Formula	Functional	Remark	log10(k_rev/s⁻¹) at 300 °C, per site at unit coverages
reaction Mo(CH2CHCH2)Cp(CO)2* → Mo(CH2CHCH2)(CO)2* + (Cp)* on Mo(321)	harmonic transition-state theory on r2SCAN+rVV10//rev-vdW-DF2	the same calculation in rev-vdW-DF2 missed its lab check on barriers	-6.7